Relaxed structures from a DFT study of a vacancy of S in WS2 (P63/mmc)

They can include metastable forms and reference structures, such as a clean host or a free molecule. Learned potentials proposed many of the starting structures, and made any amorphous part.

A periodic cell (S79W40, charge -1, net moment 1 μB), relaxed in HSE06:
119
Lattice="6.306 -10.9223 0 3.153 0 12.323 -11.0355 -8.1917 0" pbc="T T T"
S -3.153 -18.204 1.527
S -4.729 -15.474 1.527
S -1.576 -15.474 1.527
S -6.306 -12.743 1.526
S -3.153 -12.744 1.526
S 0 -12.744 1.525
S 3.153 -12.745 1.524
S -7.883 -10.012 1.526
S -4.729 -10.012 1.526
S -1.577 -10.012 1.525
S 1.575 -10.012 1.524
S 4.73 -10.013 1.525
S -6.305 -7.282 1.526
S -3.15 -7.281 1.525
S -0.004 -7.28 1.525
S 3.151 -7.281 1.524
S -4.728 -4.553 1.524
S -1.576 -4.556 1.524
S 1.575 -4.552 1.524
S 0 -1.822 1.525
W -4.73 -17.294 3.081
W -1.576 -17.294 3.081
W -6.307 -14.563 3.079
W -3.153 -14.564 3.081
W 0.001 -14.564 3.08
W -7.883 -11.833 3.079
W -4.729 -11.833 3.08
W -1.576 -11.833 3.08
W 1.577 -11.834 3.078
W 4.729 -11.833 3.079
W -9.459 -9.102 3.08
W -6.305 -9.102 3.08
W -3.152 -9.102 3.08
W -0.001 -9.102 3.079
W 3.153 -9.102 3.078
W -4.728 -6.372 3.08
W -1.577 -6.372 3.083
W 1.575 -6.372 3.079
W -3.152 -3.643 3.078
W -0.001 -3.642 3.079
S -3.153 -18.204 4.635
S -4.73 -15.473 4.635
S -1.575 -15.474 4.636
S -6.306 -12.743 4.633
S -3.153 -12.743 4.635
S 0.001 -12.743 4.634
S 3.153 -12.744 4.633
S -7.883 -10.012 4.634
S -4.729 -10.012 4.635
S -1.577 -10.013 4.634
S 1.577 -10.014 4.632
S 4.728 -10.013 4.634
S -6.305 -7.282 4.635
S -3.153 -7.283 4.636
S 0 -7.283 4.635
S 3.152 -7.282 4.632
S -4.728 -4.552 4.634
S -1.576 -4.55 4.635
S 1.576 -4.551 4.633
S -0.001 -1.821 4.634
S 1.569 -6.358 7.602
S -1.574 -17.294 7.72
S -3.164 -14.57 7.716
S 0.001 -14.571 7.712
S 3.168 -14.57 7.705
S -4.721 -11.832 7.699
S -1.574 -11.837 7.705
S 1.586 -11.843 7.695
S 4.736 -11.821 7.71
S -6.302 -9.096 7.711
S -3.147 -9.102 7.705
S -0.006 -9.117 7.656
S 3.161 -9.07 7.693
S 6.302 -9.097 7.722
S -4.718 -6.376 7.711
S -1.561 -6.38 7.676
S 4.701 -6.389 7.696
S 0.01 -3.631 7.675
S 3.165 -3.616 7.659
S 1.578 -0.901 7.713
W 1.574 -10.002 9.228
W 0.073 -7.311 9.171
W 3.053 -7.231 9.22
W -1.539 -4.567 9.237
W 1.629 -4.58 9.167
W 4.713 -4.55 9.233
W -1.579 -15.473 9.27
W 1.59 -15.477 9.26
W -3.153 -12.743 9.26
W 0.007 -12.743 9.256
W 3.163 -12.745 9.255
W -4.723 -10.014 9.257
W -1.561 -10.008 9.25
W 4.719 -9.997 9.266
W 7.881 -10.009 9.272
W -6.295 -7.282 9.269
W -3.127 -7.285 9.251
W 6.282 -7.278 9.268
W 0.009 -1.826 9.254
W 3.156 -1.827 9.256
S -1.57 -17.293 10.823
S -3.168 -14.559 10.818
S 0.01 -14.561 10.813
S 3.188 -14.576 10.798
S -4.742 -11.841 10.801
S -1.566 -11.825 10.808
S 1.586 -11.819 10.797
S 4.732 -11.834 10.813
S -6.302 -9.113 10.815
S -3.136 -9.101 10.806
S 0.048 -9.058 10.79
S 6.293 -9.095 10.823
S 3.097 -9.036 10.79
S -4.699 -6.374 10.814
S -1.469 -6.395 10.769
S 4.635 -6.358 10.79
S 0.069 -3.706 10.771
S 3.132 -3.697 10.791
S 1.578 -0.92 10.814

A periodic cell (S79W40), relaxed in HSE06:
119
Lattice="6.306 -10.9223 0 3.153 0 12.323 -11.0355 -8.1917 0" pbc="T T T"
S -0.006 -12.744 1.439
S -4.73 -15.472 1.541
S -1.555 -15.469 1.519
S -3.142 -12.723 1.518
S 3.132 -12.724 1.515
S -1.594 -10.034 1.517
S 1.579 -10.037 1.514
S 4.726 -10.012 1.547
S -3.167 -7.287 1.546
S -0.007 -7.285 1.534
S 3.151 -7.29 1.544
S -4.76 -4.55 1.518
S -1.585 -4.55 1.535
S 1.575 -4.549 1.546
S -0.009 -1.812 1.549
S -3.149 -18.198 1.552
S -6.303 -12.74 1.55
S -7.887 -10.009 1.556
S -4.735 -10.011 1.553
S -6.31 -7.281 1.553
W -0.003 -14.488 3.034
W -1.516 -11.869 3.033
W 1.506 -11.87 3.031
W -4.73 -17.29 3.099
W -1.569 -17.276 3.102
W -6.306 -14.565 3.098
W -3.13 -14.547 3.073
W -7.882 -11.834 3.104
W -4.714 -11.832 3.1
W 4.706 -11.83 3.096
W -9.467 -9.096 3.107
W -6.308 -9.099 3.109
W -3.151 -9.113 3.099
W -0.006 -9.131 3.068
W 3.141 -9.119 3.093
W -4.74 -6.36 3.099
W -1.587 -6.375 3.09
W 1.57 -6.379 3.092
W -3.183 -3.627 3.069
W -0.011 -3.638 3.094
S -4.71 -15.459 4.64
S -1.538 -15.398 4.624
S -3.072 -12.743 4.623
S 3.065 -12.744 4.619
S -1.539 -10.079 4.621
S 1.529 -10.082 4.618
S -3.155 -7.28 4.65
S -0.009 -7.306 4.632
S 3.143 -7.295 4.646
S 1.566 -4.557 4.647
S -4.771 -4.48 4.622
S -1.604 -4.543 4.633
S -3.151 -18.188 4.656
S -6.295 -12.747 4.653
S -7.889 -10.012 4.659
S -4.723 -10.016 4.658
S 4.718 -10.013 4.651
S -6.307 -7.269 4.659
S -0.022 -1.82 4.651
S -1.576 -17.292 7.688
S -3.151 -14.562 7.688
S -0.001 -14.559 7.688
S 3.151 -14.563 7.685
S -4.727 -11.833 7.689
S -1.573 -11.835 7.689
S 1.572 -11.835 7.687
S 4.728 -11.833 7.685
S -6.305 -9.102 7.689
S -3.152 -9.104 7.687
S -0.001 -9.103 7.686
S 3.152 -9.102 7.685
S 6.307 -9.1 7.687
S -4.73 -6.371 7.686
S -1.576 -6.372 7.685
S 1.577 -6.371 7.686
S 4.731 -6.371 7.688
S 0.001 -3.641 7.686
S 3.154 -3.641 7.688
S 1.578 -0.91 7.687
W -1.576 -15.472 9.243
W 1.576 -15.473 9.24
W -3.151 -12.742 9.243
W 0 -12.743 9.246
W 3.152 -12.743 9.239
W -4.729 -10.012 9.242
W -1.576 -10.013 9.242
W 1.576 -10.013 9.24
W 4.729 -10.012 9.239
W 7.883 -10.011 9.241
W -6.306 -7.281 9.241
W -3.153 -7.282 9.24
W 0 -7.282 9.24
W 3.153 -7.282 9.24
W 6.307 -7.281 9.242
W -1.577 -4.551 9.239
W 1.577 -4.551 9.241
W 4.731 -4.551 9.243
W 0 -1.821 9.239
W 3.154 -1.82 9.242
S -1.576 -17.294 10.796
S -3.152 -14.563 10.797
S 0.001 -14.564 10.798
S 3.154 -14.563 10.792
S -4.728 -11.832 10.797
S -1.576 -11.831 10.798
S 1.578 -11.831 10.795
S 4.73 -11.832 10.791
S -6.305 -9.101 10.797
S -3.152 -9.101 10.796
S 0.001 -9.101 10.795
S 3.154 -9.102 10.793
S 6.306 -9.102 10.794
S -4.728 -6.371 10.795
S -1.576 -6.371 10.793
S 1.577 -6.372 10.795
S 4.73 -6.372 10.796
S 0 -3.641 10.793
S 3.153 -3.641 10.796
S 1.576 -0.91 10.795

A periodic cell (S79W40), relaxed in HSE06:
119
Lattice="6.306 -10.9223 0 3.153 0 12.323 -11.0355 -8.1917 0" pbc="T T T"
S -3.152 -18.204 1.526
S -4.728 -15.474 1.525
S -1.576 -15.474 1.526
S -6.305 -12.742 1.524
S -3.152 -12.743 1.525
S 0 -12.744 1.525
S 3.153 -12.746 1.524
S -7.882 -10.012 1.525
S -4.728 -10.011 1.525
S -1.577 -10.012 1.524
S 1.575 -10.013 1.523
S 4.731 -10.013 1.524
S -6.304 -7.281 1.526
S -3.15 -7.28 1.526
S -0.005 -7.28 1.524
S 3.152 -7.281 1.523
S -4.729 -4.553 1.526
S -1.577 -4.556 1.525
S 1.575 -4.552 1.523
S 0 -1.822 1.524
W -4.729 -17.294 3.079
W -1.575 -17.294 3.08
W -6.305 -14.563 3.077
W -3.152 -14.563 3.08
W 0.001 -14.564 3.08
W -7.882 -11.833 3.077
W -4.728 -11.832 3.079
W -1.576 -11.833 3.079
W 1.577 -11.833 3.077
W 4.73 -11.834 3.077
W -9.458 -9.103 3.078
W -6.305 -9.102 3.079
W -3.152 -9.101 3.08
W 0 -9.102 3.077
W 3.153 -9.103 3.076
W -4.728 -6.372 3.081
W -1.577 -6.372 3.083
W 1.576 -6.372 3.077
W -3.152 -3.642 3.079
W -0.001 -3.642 3.078
S -3.153 -18.205 4.634
S -4.729 -15.474 4.633
S -1.576 -15.474 4.635
S -6.305 -12.743 4.631
S -3.152 -12.742 4.634
S 0.001 -12.742 4.633
S 3.153 -12.743 4.632
S -7.882 -10.013 4.632
S -4.729 -10.012 4.634
S -1.575 -10.013 4.633
S 1.578 -10.013 4.63
S 4.729 -10.013 4.631
S -6.305 -7.283 4.635
S -3.153 -7.283 4.636
S 0.001 -7.283 4.633
S 3.154 -7.283 4.629
S -4.729 -4.551 4.635
S 1.577 -4.551 4.63
S -1.576 -4.55 4.635
S 0 -1.821 4.632
S 1.582 -6.37 7.599
S -1.572 -17.297 7.716
S -3.157 -14.566 7.711
S 0.001 -14.564 7.707
S 3.161 -14.564 7.696
S -4.729 -11.833 7.702
S -1.574 -11.824 7.705
S 1.583 -11.829 7.695
S 4.743 -11.827 7.707
S -6.31 -9.107 7.713
S -3.15 -9.102 7.708
S -0.003 -9.077 7.675
S 3.17 -9.079 7.678
S 6.311 -9.102 7.713
S -4.721 -6.379 7.71
S -1.555 -6.39 7.676
S 4.718 -6.391 7.679
S 0.029 -3.641 7.678
S 3.132 -3.644 7.68
S 1.58 -0.911 7.714
W 1.582 -9.982 9.229
W 0.071 -7.243 9.192
W 3.092 -7.245 9.194
W -1.546 -4.565 9.23
W 1.58 -4.625 9.194
W 4.706 -4.567 9.234
W -1.576 -15.472 9.265
W 1.587 -15.475 9.255
W -3.153 -12.74 9.259
W 0.006 -12.734 9.253
W 3.163 -12.739 9.25
W -4.729 -10.016 9.26
W -1.564 -9.995 9.254
W 4.727 -10 9.259
W 7.884 -10.014 9.27
W -6.298 -7.287 9.267
W -3.129 -7.283 9.257
W 6.291 -7.282 9.261
W 0.011 -1.832 9.26
W 3.146 -1.837 9.262
S -1.57 -17.293 10.82
S -3.164 -14.558 10.814
S 0.011 -14.556 10.808
S 3.181 -14.57 10.794
S -4.748 -11.846 10.801
S -1.566 -11.819 10.807
S 1.586 -11.807 10.793
S 4.732 -11.833 10.81
S -6.307 -9.117 10.816
S -3.141 -9.1 10.812
S 6.3 -9.098 10.819
S 0.048 -9.031 10.779
S 3.115 -9.034 10.781
S -4.707 -6.371 10.812
S -1.488 -6.369 10.78
S 4.65 -6.371 10.784
S 0.042 -3.711 10.782
S 3.115 -3.715 10.785
S 1.578 -0.922 10.82
